DFT results

(11-20) RbWF6 surface in R-3, slab: large by the study of adsorption in HSE06+D4 (starting from r²SCAN's structures) => adsorption energy of H by HSE06+D4 0.67 eV
(102) CdIn2SiP4 surface in I-42m, slab: large by the study of adsorption in HSE06+D4 (starting from r²SCAN+rVV10's structures) => adsorption energy of H by HSE06+D4 -0.15 eV
Nb4N5 in I4/m, (001) surface by the study of adsorption in HSE06+D4 (starting from r²SCAN's structures) => adsorption energy of H by HSE06+D4 -0.16 eV
ScHfC2 in R-3m, (10-14) surface by the study of adsorption in HSE06+D4 (starting from r²SCAN's structures) => adsorption energy of H by HSE06+D4 -1.82 eV